First-principles data

- Rb₂GeAs₂ (space group #72), Sb(As), 1 out of 12: PET-OMat-S (machine-learned potential) substitution energy 0.29 eV
- Cd₂Hg₃Zn₃Te₈ (space group #81), Sb(Zn) (site 2 of 2), 1 out of 6: PBEsol (remark: doubtful) substitution energy 1.97 eV
- 4H-Ge (space group P63/mmc), S substituting for Ge (site 1 of 2), 1 in 32: LDA (remark: doubtful) substitution energy 0.56 eV
- zinc silicate-II, Bi(Zn), 1 out of 8: PBEsol substitution energy 3.22 eV
- Ga₃Al₂B₃P₈ (space group #16), Ge(Ga) (site 2 of 2), 1 out of 6: r2SCAN substitution energy 1.62 eV
- TaMo₃Se₈ (space group #44), Bi(Mo) (site 2 of 2), 1 out of 6: r2SCAN+D3(BJ) substitution energy 4.78 eV
- wolframite-type ScNbO4 (space group P2/c), Ce substituting for Sc, 1 in 4: MACE-MPA-0 (machine-learned potential) substitution energy 0.25 eV
- chalcopyrite copper aluminum disulfide, In(Cu), 1 out of 8: r2SCAN substitution energy 2.22 eV
- Fe5B2Si (space group I4/mcm), Mg substituting for Si, 1 in 4: r2SCAN substitution energy 2.81 eV
- Pt5Al (space group Cmmm), Au substituting for Pt (site 1 of 3), 1 in 30: PET-OMat-S (machine-learned potential) substitution energy 0.57 eV
- copper (space group #12), Pt(Cu) (site 1 of 2), 1 out of 27: PBEsol substitution energy -0.51 eV
- MgZn₂S₃ (space group #8), In(Zn), 1 out of 10: PBEsol (remark: doubtful: it relaxed to a cell whose proportions differ from the given one's by over 8%) substitution energy 1.75 eV
- In₂Ga₂AlAs₅ (space group #119), Mg(In), 1 out of 6: PET-MAD-S 1.6 (machine-learned potential) substitution energy -0.14 eV
- Ba4Se2IBr (space group P2/m), S substituting for Se (site 2 of 2), 1 in 8: PET-OMat-S (machine-learned potential) substitution energy -0.11 eV
- Ni₃Si₄ (space group #166), Sn(Si) (6-fold site), 1 out of 16: TM (remark: doubtful: it includes the strain energy of another functional's geometry) substitution energy 0.23 eV
- ordered CdSe₀.₁₂₅Te₀.₈₇₅ (space group #156), Cl(Se), 1 out of 4: r2SCAN+D4 (remark: doubtful: it includes the strain energy of another functional's geometry) substitution energy 0.47 eV
- BaZrAs₂O₈ (space group #12), Ge(As), 1 out of 8: r2SCAN+rVV10 (remark: doubtful: it includes the strain energy of another functional's geometry) substitution energy 1.24 eV
- CsRb₂IrO₄ (space group #119), N(O), 1 out of 16: SevenNet-0 (machine-learned potential) substitution energy 3.42 eV
- K₂HgSiTe₄ (space group #121), Au(Hg), 1 out of 4: rev-vdW-DF2 (remark: doubtful: it includes the strain energy of another functional's geometry) substitution energy 0.95 eV
- palladinite (palladium(II) oxide), N(O), 1 out of 16: r2SCAN substitution energy 1.97 eV
- ordered ZnS₀.₅Te₀.₅ (space group #8), Sb(Te) (site 2 of 3), 1 out of 9: r2SCAN substitution energy 1.42 eV
- BeH₂O₂ (space group #19), Au(Be), 1 out of 8: r2SCAN substitution energy 8.38 eV
- SnSb2Te4 (space group R-3m), Pd substituting for Sb, 1 in 8: OFR2 (remark: doubtful: it includes the strain energy of another functional's geometry) substitution energy 0.33 eV
- Li3SrTa4O12 (space group Im-3), Zn substituting for Li, 1 in 6: r2SCAN substitution energy 3.42 eV
- titanite-type CaGe₂O₅ (space group #15), Ga(Ge) (6-fold site), 1 out of 8: MACE-MPA-0+D3(BJ) (machine-learned potential) substitution energy 0.77 eV
- La₂Ag₃InAl₄ (space group #115), Mg(Ag) (5-fold site), 1 out of 12: PBEsol substitution energy 0.91 eV
- CaMnIn₄Se₈ (space group #160), As(Se) (next to 4 In), 1 out of 16: LDA (remark: doubtful: it includes the strain energy of another functional's geometry) substitution energy 0.95 eV
- BaMg₆Al₂ (space group #123), Cd(Mg) (12-fold site), 1 out of 48: HSE06 substitution energy -0.38 eV
- In6P3As2Sb (space group P1), Te substituting for As, 1 in 6: PBEsol (remark: doubtful) substitution energy 0.36 eV
- Y₂Pt₃Cu (space group #194), Ta(Y), 1 out of 12: MS-PBEl (remark: doubtful: it includes the strain energy of another functional's geometry) substitution energy 2.63 eV
- Sc6As5Te (space group C2/m), W substituting for Sc (site 2 of 2), 1 in 18: PBEsol substitution energy 4.36 eV
- Ga₆Al₂Se₅S₃ (space group #156), P(S) (site 2 of 3), 1 out of 9: rVV10 (remark: doubtful) substitution energy 1.77 eV